DFT results

| Formula | Case | Theory | Remark | C_Q(¹¹⁵In) [MHz] |
|---|---|---|---|---|
| amorphous In-Ga-O with In:Ga = 2:1 | In atom (bonded to 6 O; 3.42 Å from the defect) at interstitial H (charge -1; as a hydroxyl; nearest metals In at 2.5 Å, Ga at 2.6 Å, In at 2.6 Å, In at 2.7 Å and In at 3.3 Å) | LAK on r²SCAN geometries | such values missed their lab check, which had only other elements; a learned potential made the glass; metals trap two of the electrons, and in HSE06 such forms are almost never as stable as charge +1 | -147 |